Calculations on the C_N–Ga_Al pair in 2H-aluminum nitride (charge 0, spin 1/2, about C1 symmetry, nucleus: N with 4 Al at 1.89 to 1.91 Å, 3.02 Å from the atom with the most spin) with HSE yield a smallest-magnitude principal value of the ¹⁴N hyperfine tensor of 2.03 MHz, an intermediate-magnitude principal value of the ¹⁴N hyperfine tensor of 2.07 MHz, a ¹⁴N hyperfine A-tensor eigenvalue with the largest absolute value of 8.72 MHz and a core-polarization correction to the ¹⁴N Fermi-contact hyperfine coupling of -2.07 MHz.
Calculations on the B_Ga–Mg_Ga pair in alpha-gallium nitride (charge 0, spin 1/2, about C1 symmetry, nucleus: N with 3 Ga at 1.93 to 1.94 Å, with the most spin) with HSE yield a smallest-magnitude principal value of the ¹⁴N hyperfine tensor of -6.06 MHz, an intermediate-magnitude principal value of the ¹⁴N hyperfine tensor of -6.13 MHz, a ¹⁴N hyperfine A-tensor eigenvalue with the largest absolute value of 108 MHz and a core-polarization correction to the ¹⁴N Fermi-contact hyperfine coupling of -38.6 MHz.
Calculations on P on Si's site next to Ti on Si's site in β-Si3N4 (space group P63/m) (charge 0, spin 1/2, about C1 symmetry, nucleus: N with 3 Si at 1.74 to 1.76 Å, 3.16 Å from the atom with the most spin) with HSE yield a smallest-magnitude principal value of the ¹⁴N hyperfine tensor of 4.66 MHz, an intermediate-magnitude principal value of the ¹⁴N hyperfine tensor of 4.70 MHz, a ¹⁴N hyperfine A-tensor eigenvalue with the largest absolute value of 6.38 MHz and a core-polarization correction to the ¹⁴N Fermi-contact hyperfine coupling of -0.26 MHz.
With HSE, we obtain for the Mg_B–H_i pair in hexagonal boron nitride (at the measured lattice, charge +1, spin 1/2, about C1 symmetry, nucleus: N with 2 B at 1.41 to 1.42 Å and 1 Mg at 1.96 Å, 2.69 Å from the atom with the most spin) a smallest-magnitude principal value of the ¹⁴N hyperfine tensor of 16.8 MHz, an intermediate-magnitude principal value of the ¹⁴N hyperfine tensor of 17.7 MHz, a ¹⁴N hyperfine A-tensor eigenvalue with the largest absolute value of 52.1 MHz and a core-polarization correction to the ¹⁴N Fermi-contact hyperfine coupling of -11.3 MHz.
With HSE, we obtain for the P_Si–P_Si pair in sinoite (disilicon dinitride oxide) (charge +1, spin 1/2, about C1 symmetry, nucleus: N with 1 P at 1.66 Å and 2 Si at 1.74 to 1.75 Å, 1.66 Å from the atom with the most spin) (remark: this charge is never the stable one) a smallest-magnitude principal value of the ¹⁴N hyperfine tensor of 25.1 MHz, an intermediate-magnitude principal value of the ¹⁴N hyperfine tensor of 25.4 MHz, a ¹⁴N hyperfine A-tensor eigenvalue with the largest absolute value of 43.2 MHz and a core-polarization correction to the ¹⁴N Fermi-contact hyperfine coupling of -5.29 MHz.
With HSE, we obtain for the N_O–Sb_Sn pair in rutile tin dioxide (charge +1, spin 1/2, about Cs symmetry, nucleus: N with 1 Sb at 2.07 Å and 2 Sn at 2.14 Å, part of the defect and with the most spin) a smallest-magnitude principal value of the ¹⁴N hyperfine tensor of -9.45 MHz, an intermediate-magnitude principal value of the ¹⁴N hyperfine tensor of -10.2 MHz, a ¹⁴N hyperfine A-tensor eigenvalue with the largest absolute value of 115 MHz and a core-polarization correction to the ¹⁴N Fermi-contact hyperfine coupling of -43.2 MHz.
With HSE, we obtain for the N_O–Si_La pair in A-type lanthanum oxide (charge +1, spin 1/2, on the O site with 6 La at a mean 2.73 Å, about Cs symmetry, nucleus: N with 5 La at 2.41 to 2.75 Å, part of the defect and with the most spin) (remark: this charge is never the stable one) a smallest-magnitude principal value of the ¹⁴N hyperfine tensor of -19.8 MHz, an intermediate-magnitude principal value of the ¹⁴N hyperfine tensor of -20.1 MHz, a ¹⁴N hyperfine A-tensor eigenvalue with the largest absolute value of 91.1 MHz and a core-polarization correction to the ¹⁴N Fermi-contact hyperfine coupling of -38.8 MHz.
With HSE, we obtain for the Mg_Zr–N_O pair in baddeleyite (zirconia) (charge +2, spin 1/2, on the O site with 3 Zr at a mean 2.09 Å, about C1 symmetry, nucleus: N with 2 O at 1.31 to 1.36 Å, 1 Mg at 2.03 Å and 1 Zr at 2.63 Å, part of the defect and with the most spin) a smallest-magnitude principal value of the ¹⁴N hyperfine tensor of -4.44 MHz, an intermediate-magnitude principal value of the ¹⁴N hyperfine tensor of -6.42 MHz, a ¹⁴N hyperfine A-tensor eigenvalue with the largest absolute value of 96.8 MHz and a core-polarization correction to the ¹⁴N Fermi-contact hyperfine coupling of -33.1 MHz.